Within rev-vdW-DF2, Ni(acac) adsorbed on Ni/Si-terminated NiSi(111) (acac: acetylacetonate) is found to have a shortest bond from adsorbate Ni to surface Si of 2.28 Å, a shortest bond from adsorbate Ni to surface Ni of 2.60 Å, a shortest bond from adsorbate C to surface Si of 1.98 Å, a shortest bond from adsorbate O to surface Si of 1.69 Å, a longest C-C bond length within the adsorbate of 1.54 Å and a longest C-O bond length within the adsorbate of 1.45 Å.
Within rev-vdW-DF2, NiI adsorbed on Si-terminated NiSi2(111) is found to have a shortest bond from adsorbate Ni to surface Si of 2.23 Å, a shortest bond from adsorbate Ni to surface Ni of 2.56 Å, a shortest bond from adsorbate I to surface Si of 2.69 Å and a Ni-I bond length within the adsorbate of 2.63 Å.